Calculated properties

| Formula | Symmetry | System | Method | Combined contribution of all gallium atoms to the net spin magnetisation [electrons] | Combined contribution of all indium atoms to the net spin magnetisation [electrons] | Combined contribution of all nitrogen atoms to the net spin magnetisation [electrons] | Combined contribution of all oxygen atoms to the net spin magnetisation [electrons] | Combined contribution of all zinc atoms to the net spin magnetisation [electrons] |
|---|---|---|---|---|---|---|---|---|
| InGaZnO4 | P2/m | interstitial N, Ga and Zn ordered in rows, charge +2, spin 1/2, about Cs symmetry | PBEsol on HSE06 geometries | 0.00 | 0.01 | 0.61 | 0.36 | 0.01 |